crystal, symmetry, method, result
Cs2AgGeCl5, C2/m, r2SCAN, "DOS effective mass of electrons m_de 0.80 m₀; electron effective mass in the lightest direction 0.38 m₀; splitting between the lowest and next conduction bands at the conduction band minimum 0.76 eV; m*_DOS,h 0.83 m₀; m_h* along the lightest direction 0.27 m₀; energy separation between the highest and second-highest valence bands at the VBM k-point 0.02 eV"
Zn2LiBO4, "Pnma, #62", r2SCAN, "DOS effective mass of electrons m_de 0.41 m₀; electron effective mass in the lightest direction 0.40 m₀; heaviest principal electron mass 0.45 m₀; splitting between the lowest and next conduction bands at the conduction band minimum 1.80 eV; m*_DOS,h 7.47 m₀; m_h* along the lightest direction 2.09 m₀"
AlCr3N4, Pm-3m, r2SCAN, "DOS effective mass of electrons m_de 0.97 m₀; electron effective mass in the lightest direction 0.28 m₀; heaviest principal electron mass 0.28 m₀; splitting between the lowest and next conduction bands at the conduction band minimum 0.00 eV; m*_DOS,h 1.92 m₀; m_h* along the lightest direction 0.96 m₀"
WCu2Se4, "I-42m, #121", r2SCAN, "DOS effective mass of electrons m_de 3.63 m₀; electron effective mass in the lightest direction 1.53 m₀; heaviest principal electron mass 8.91 m₀; splitting between the lowest and next conduction bands at the conduction band minimum 0.48 eV; m*_DOS,h 2.71 m₀; m_h* along the lightest direction 0.61 m₀"
LuTlO2, "R-3m, #166", r2SCAN, "DOS effective mass of electrons m_de 1.75 m₀; electron effective mass in the lightest direction 0.39 m₀; heaviest principal electron mass 2.58 m₀; splitting between the lowest and next conduction bands at the conduction band minimum 3.56 eV; m*_DOS,h 1.12 m₀; m_h* along the lightest direction 0.32 m₀"
TaNaO3, "Imma, #74", r2SCAN+rVV10, "DOS effective mass of electrons m_de 1.648 m₀; electron effective mass in the lightest direction 0.32 m₀; heaviest principal electron mass 34.94 m₀; splitting between the lowest and next conduction bands at the conduction band minimum 0.12 eV; m*_DOS,h 4.237 m₀; m_h* along the lightest direction 1.149 m₀"
La2GeI2, R-3m, r2SCAN, "DOS effective mass of electrons m_de 2.53 m₀; electron effective mass in the lightest direction 0.32 m₀; splitting between the lowest and next conduction bands at the conduction band minimum 1.64 eV; m*_DOS,h 6.48 m₀; m_h* along the lightest direction 0.83 m₀; maximum eigenvalue of the hole effective-mass tensor 15.17 m₀"
sulvanite-type VCu3Se4, -, r2SCAN, "DOS effective mass of electrons m_de 4.104 m₀; electron effective mass in the lightest direction 2.03 m₀; heaviest principal electron mass 2.03 m₀; splitting between the lowest and next conduction bands at the conduction band minimum 0.27 eV; m*_DOS,h 1.829 m₀; m_h* along the lightest direction 0.76 m₀"
Ag2ZnTeI2, P3m1, r2SCAN+rVV10, "DOS effective mass of electrons m_de 0.15 m₀; electron effective mass in the lightest direction 0.14 m₀; heaviest principal electron mass 0.21 m₀; splitting between the lowest and next conduction bands at the conduction band minimum 0.94 eV; m*_DOS,h 1.43 m₀; m_h* along the lightest direction 0.54 m₀"
ThTeO5, "Immm, #71", r2SCAN, "DOS effective mass of electrons m_de 0.43 m₀; electron effective mass in the lightest direction 0.35 m₀; heaviest principal electron mass 0.50 m₀; splitting between the lowest and next conduction bands at the conduction band minimum 3.02 eV; m*_DOS,h 6.25 m₀; m_h* along the lightest direction 2.02 m₀"
In2CuSe3I, "P1, #1", r2SCAN+rVV10, "DOS effective mass of electrons m_de 0.16 m₀; electron effective mass in the lightest direction 0.14 m₀; heaviest principal electron mass 0.22 m₀; splitting between the lowest and next conduction bands at the conduction band minimum 1.30 eV; m*_DOS,h 1.54 m₀; m_h* along the lightest direction 0.36 m₀"
GaSn2TaO8, P2, r2SCAN, "DOS effective mass of electrons m_de 0.34 m₀; electron effective mass in the lightest direction 0.33 m₀; heaviest principal electron mass 0.37 m₀; splitting between the lowest and next conduction bands at the conduction band minimum 0.94 eV; m*_DOS,h 7.52 m₀; m_h* along the lightest direction 2.63 m₀"
Sr3B2O6, "R-3c, #167", r2SCAN+rVV10, "DOS effective mass of electrons m_de 0.49 m₀; electron effective mass in the lightest direction 0.36 m₀; heaviest principal electron mass 0.58 m₀; splitting between the lowest and next conduction bands at the conduction band minimum 1.14 eV; m*_DOS,h 5.65 m₀; m_h* along the lightest direction 2.04 m₀"
MgCd2TeO6, R3, r2SCAN, "DOS effective mass of electrons m_de 0.27 m₀; electron effective mass in the lightest direction 0.27 m₀; heaviest principal electron mass 0.28 m₀; splitting between the lowest and next conduction bands at the conduction band minimum 3.06 eV; m*_DOS,h 3.87 m₀; m_h* along the lightest direction 2.29 m₀"
half-Heusler BiRhZr, -, r2SCAN, "DOS effective mass of electrons m_de 3.69 m₀; smallest principal electron effective mass from r2SCAN 1.31 m₀; heaviest principal electron mass 1.31 m₀; splitting between the lowest and next conduction bands at the conduction band minimum 0.36 eV; m*_DOS,h 1.59 m₀; m_h* along the lightest direction 0.53 m₀"
WBeN2, "R3m, #160", r2SCAN, "DOS effective mass of electrons m_de 3.07 m₀; electron effective mass in the lightest direction 0.65 m₀; heaviest principal electron mass 1.14 m₀; splitting between the lowest and next conduction bands at the conduction band minimum 0.99 eV; m*_DOS,h 0.47 m₀; m_h* along the lightest direction 0.35 m₀"